First-principles data

Compound	Symmetry	System	Theory	Remark	Result
hydroxylated rutile SnO2(110), with 4.7 terminal OH and 4.7 bridging OH per nm², after replacing 4.7 OH per nm² by Cl	-	reaction OH(surface) + 1/2 Cl2(g) → Cl(surface) + 1/2 O2(g) + 1/2 H2(g), 1.29 nm² cell	HSE06//r2SCAN+rVV10	not checked against measurements; sensitive to the slab's thickness	mean reaction energy (from zero up to this coverage) 1.35 eV
an isolated pair of neutral As and Hg atoms	-	lowest electronic state found, head-on collision, by centre-of-mass energy	scalar-relativistic MP2	not checked against measurements	distance of closest approach (at 1 eV) 2.277 Å; distance of closest approach (at 3 eV) 1.964 Å; distance of closest approach (at 10 eV) 1.694 Å; distance of closest approach (at 30 eV) 1.445 Å; distance of closest approach (at 100 eV) 1.173 Å; distance of closest approach (at 300 eV) 0.937 Å
an isolated pair of neutral La and Ta atoms	-	lowest electronic state found, relative to the separate atoms	scalar-relativistic MP2	not checked against measurements; lacks spin-orbit coupling, which matters here	interaction energy (2.2 Å apart) -3.321 eV
free-standing (100) slab of nonpolar orthorhombic (Pbcn) HfO₂ with 6 cation layers	-	indexed on a 4.9 × 5.7 × 5.2 Å cell, with 1 × (O replaced by 2 F) on each face per 30 Å² cell	r2SCAN+rVV10	not checked against measurements	effective coordination number in cation layer 1 (counted from the surface, mean of both faces) 5.2; effective coordination number in cation layer 2 (counted from the surface, mean of both faces) 5.9; effective coordination number in cation layer 3 (counted from the surface, mean of both faces) 5.9
elementary step CH₃CH(CH₃)NCHCNC(CH₂)CH₃* → CH₃CH(CH₂)NCHCNC(CH₂)CH₃* + H* on the Ni-terminated (100) surface of δ-Ni₂Si (axes b < a < c)	-	-	optB88-vdW//rev-vdW-DF2	not checked against measurements	reaction energy (each species adsorbed separately) 0.63 eV
F_Ti defect 1.8 Å beneath the Si-terminated (111) surface of C54-TiSi₂	-	axes a < b < c, F relaxes off the site	rev-vdW-DF2	this method missed its lab check on pure metals; the clean surface is partly reconstructed; metastable, as the impurity lies lower away from the site	substitution energy (F taken from gaseous HF minus ½ H2, Ti returned to solid Ti) 2.74 eV; segregation energy (from the like site 4.7 Å deep, negative if this site is favored) -1.57 eV
wurtzite GaN	P63mc	As on N's site next to interstitial H, charge +1, atom: N with 1 H at 1.03 Å and 3 Ga at 1.97 to 1.98 Å, 1.0 Å from the defect	r²SCAN	-	Bader charge of N (ground state) -1.52 e; change in the Bader charge of N (from the perfect crystal) 0.09 e
gas-phase reaction GaMe2Cl + HF → GaMeFCl + CH4	-	-	transition-state theory on PBE0-D3(BJ)	not checked against measurements; the barrier from the reactants' complex may be much higher	log10 of the rate per molecule in s⁻¹ under 100 Pa of the co-reactant (200 °C) -0.5; log10 of the rate per molecule in s⁻¹ under 100 Pa of the co-reactant (300 °C) 0.1; log10 of the rate per molecule in s⁻¹ under 100 Pa of the co-reactant (400 °C) 0.6
H₂O adsorbed on the Mo(111) surface	-	-	RPBE//rev-vdW-DF2	the same calculation in rev-vdW-DF2 missed its lab check	adsorption energy (negative if bound) -0.41 eV
polar orthorhombic (Pca21) Hf0.5Zr0.5O2 with Si on 9.38% of the cation sites	-	stress-free, one quasi-random Zr15Hf14Si3O64 cell	r2SCAN+rVV10	-	effective coordination number of O 2.9; mean bond length of O 2.054 Å
gas-phase DI process e⁻ + Mg(SiH₃)₂ → 2e⁻ + Mg(SiH₃)⁺ + SiH₃	-	-	r2SCAN-D4//ωB97X-D3(BJ)	not checked against measurements	thermochemical threshold energy at 0 K 8.92 eV
gas-phase reaction SnEt3 → SnEt2 + Et	-	-	a collision-limit estimate on CCSD(T)//PBE0-D3(BJ)	not checked against measurements	log10 of an upper bound on the high-pressure rate constant in s⁻¹ (200 °C) 2.9; log10 of an upper bound on the high-pressure rate constant in s⁻¹ (300 °C) 5.8; log10 of an upper bound on the high-pressure rate constant in s⁻¹ (400 °C) 7.8
CaTiO₃ crystallized in a perovskite lattice	-	(111) film at +2% biaxial strain, space group Pc	DD-PBE0 on r2SCAN+rVV10 geometries	not checked against measurements	calculated band gap 4.04 eV
(101) surface of α-cristobalite SiO₂ with 4.9 Q³ silanols/nm²	-	band of the symmetric N-C stretch of CH3 bonded to N (mixed with the rock of CH3 bonded to N; one mode per cell) at the reacting site after the step O-H* + SiMe2(NMe2)2 → O-SiMe2(NMe2)* + HNMe2, 1.6 nm² cell	r2SCAN+rVV10	the product may have lower forms	mean length of the stretching bonds 1.469 Å; Cartesian force constant between the bond's two atoms (along the bond) 18.7 eV/Å²; share of the named motion in the band 45 %
OH⁻-induced Si–Si cleavage of SiH₂(OH)-SiH(SiH₃)₂ in water (cluster model for Si)	-	3 further explicit waters, etchant at 1 mol/L, direct path with no adduct	LC-ωPBE-D3(BJ)/SMD//B3LYP-D4	this method missed its lab check; the change with temperature is unreliable	log10 of the Eyring rate per bond in s⁻¹ (80 °C, 1 mol/L of etchant) 1.5
gas-phase dissociative ionization e⁻ + MnMe(CO)3 → MnMe(CO)2 + CO⁺ + 2 e⁻	-	-	PBE0-D3(BJ)//ωB97X-D3(BJ)	not checked against measurements; a ground state's spin is unsure	thermochemical threshold energy at 0 K 14.74 eV
wurtzite AlN	P63mc	La migration by the vacancy mechanism, path: the lowest for long-range travel within one plane, on Al's site, paired with a vacancy of Al, charge -3	PBEsol	not checked against measurements	migration barrier 3.08 eV; migration volume (positive if pressure raises the barrier) 1.1 Å³; slope of the migration barrier with tensile biaxial strain in the (001) plane 104 meV/%; slope of the migration barrier with tensile strain under uniaxial stress along [100] (minimum over orientations) -22 meV/%; slope of the migration barrier with tensile strain under uniaxial stress along [100] (maximum over orientations) 74 meV/%
third transition state in the aqueous cleavage of the Si-O bond of SiF3-OSi(CH3)3 (a cluster model of a silylated oxide or low-k film) by OH⁻	-	3 further explicit waters, etchant at 1 mol/L, associative path; at this point: 2 H transfers	B3LYP-D4/C-PCM	-	Si-O distance (bond to the leaving group) 1.805 Å; magnitude of the imaginary frequency 362 cm-1
Ru(acac)(CO)₂ adsorbed on the Ru(101̄1) surface	-	acac: acetylacetonate	rev-vdW-DF2	-	net Bader charge on the adsorbate -0.78 e; work function change on adsorption (one adsorbate per 1.59 nm²) -0.32 eV; highest harmonic wavenumber of the adsorbate 3053 cm-1
gaseous BCl⁺	-	doublet, cation of: boron monochloride	ωB97X-D3(BJ)	-	Hirshfeld charge on the B atom 0.64 e; Hirshfeld charge on the Cl atom 0.36 e; Hirshfeld spin population on the B atom 0.94; Hirshfeld spin population on the Cl atom 0.06
bare Si(100), with buckled dimers (p(2×2))	-	Si atom (in Cl3Si; bonded to 3 Cl, and to Si of the surface) of reacted SiCl4 (split into Cl3Si (on Si) and Cl (on Si)), coverage 0.85 per nm²	r2SCAN+rVV10	other products may be lower	shortest bond length Si-Cl 2.04 Å; longest bond length Si-Cl 2.06 Å; bond length Si-Si (to the surface) 2.32 Å; height above the adsorbate-free surface's top heavy atom 1.8 Å
gas-phase reaction SnBr4 + H2O → SnBr3(OH) + HBr	-	-	transition-state theory on PBE0-D3(BJ)	not checked against measurements; the saddle lies below the separated products; the barrier from the reactants' complex may be much higher	log10 of the rate per molecule in s⁻¹ under 100 Pa of the co-reactant (200 °C) -4.8; log10 of the rate per molecule in s⁻¹ under 100 Pa of the co-reactant (300 °C) -3.3; log10 of the rate per molecule in s⁻¹ under 100 Pa of the co-reactant (400 °C) -2.3
cubic RhAl	#221	free-standing (111) slab, 1.12 nm thick,, 13 atomic layers, both faces Al-terminated, 300 K, current along [1-21]	RPBE on rescaled r2SCAN geometries	not checked against measurements	ballistic conductance per width 8.34 G₀/nm; ballistic conductance per cross-sectional area 0.570 ×10¹⁵ S/m²; ratio to the bulk's ballistic conductance per area 1.31; ratio to the bulk's conductivity (at the same constant relaxation time) 0.906
Cl-covered InP(110) at a coverage of 8.2 Cl atoms/nm², starting from the clean surface	-	removal of one surface atom as InCl3(g), 1.47 nm² cell	RPBE//r2SCAN+rVV10	not checked against measurements; a rebuilt layer, which a real surface needn't reach; an upper bound	removal energy (at the easiest site found, with any ligands taken from the surface) 0.57 eV
the gas-phase ligand exchange SiH2I2 + Al(CH3)3 → SiH2ICH3 + Al(CH3)2I	-	-	transition-state theory with Eckart tunneling on CCSD(T)//ωB97X-D3(BJ)	not checked against measurements; its basis overbinds saddles with such heavy atoms, so the barrier is probably too low	log10 of the rate constant in cm³ molecule⁻¹ s⁻¹ (100 °C, high-pressure limit) -26.2; log10 of the rate constant in cm³ molecule⁻¹ s⁻¹ (200 °C, high-pressure limit) -23.9; log10 of the rate constant in cm³ molecule⁻¹ s⁻¹ (300 °C, high-pressure limit) -22.3; log10 of the rate constant in cm³ molecule⁻¹ s⁻¹ (400 °C, high-pressure limit) -21.2
Si₀.₅Ge₀.₅(001)-(2×1) at the Si in-plane lattice parameter (ε = −2.0%), otherwise clean	-	reaction BCl2* → BCl* + Cl* (decomposition of an adsorbed fragment; the group's Cl moves to a surface Si atom that is two bonds from its site, and its B atom bonds to a surface Ge atom that is two bonds from its site) at the two atoms of one dimer (Si-BCl2 and Si-Cl), 2.36 nm² cell	r2SCAN+rVV10	a state with two lone dangling bonds may have a lower, spin-polarized form; one random arrangement of the alloy	zero-point correction to the reaction energy -0.01 eV
C14 Laves phase CaCd₂	-	r2SCAN structure	LAK + Boltzmann transport with a constant mean free path	the same calculation in r2SCAN missed its lab check	ordinary weak-field Hall coefficient at 295 K (negative if electron-like) (field along a) 13.1 ×10⁻¹⁰ m³/C; ordinary weak-field Hall coefficient at 295 K (negative if electron-like) (field along c) 2.86 ×10⁻¹⁰ m³/C; ordinary weak-field Hall coefficient at 295 K (negative if electron-like) (averaged over directions) 9.66 ×10⁻¹⁰ m³/C
single W adatom on a 3% biaxially stretched W(110) surface	-	-	r2SCAN+rVV10	this method missed its lab check on metal adatoms	adsorption energy from the free atom (negative if bound) -7.142 eV
gas-phase reaction Al(CH3CH(CH2)CH3)2(Me-amd) → Al(CH3CH(CH2)CH3)(Me-amd)(CH2) + CH3CHCH3	-	Me-amd: N,N'-dimethylacetamidinate	r2SCAN-D4//PBE0-D3(BJ)	not checked against measurements	reaction enthalpy at 298 K 303.0 kJ/mol
HCl on clean Rh(111)	-	coverage 1.01 per nm², intact	r2SCAN+rVV10	at best metastable, as a reacted form is lower in r2SCAN+rVV10	deformation energy of the surface 0.04 eV; deformation energy of the adsorbate 0.00 eV; interaction energy of the deformed adsorbate and surface -0.48 eV; nonlocal dispersion term of the adsorption energy -0.19 eV; zero-point energy change on adsorption 0.02 eV; highest harmonic wavenumber of the adsorbate 2764 cm-1
gaseous Ga(OH)2	-	name: dihydroxogallium	binary-encounter-Bethe (BEB) theory on Hartree-Fock orbitals with an ωB97M-V threshold	not checked against measurements	total electron-impact ionization cross section at 10 eV 0.101 Å²; total electron-impact ionization cross section at 12 eV 0.273 Å²; total electron-impact ionization cross section at 15 eV 0.722 Å²; total electron-impact ionization cross section at 20 eV 1.93 Å²; total electron-impact ionization cross section at 30 eV 3.79 Å²; total electron-impact ionization cross section at 50 eV 5.59 Å²
the gas-phase reaction Si(CH2Ph)Cl3 → SiCl3 + CH2Ph	-	-	a collision-limit estimate on ωB97M(2)//PBE0-D3(BJ)	not checked against measurements	log10 of an upper bound on the high-pressure rate constant in s⁻¹ (200 °C) -18.6; log10 of an upper bound on the high-pressure rate constant in s⁻¹ (300 °C) -11.9; log10 of an upper bound on the high-pressure rate constant in s⁻¹ (400 °C) -7.1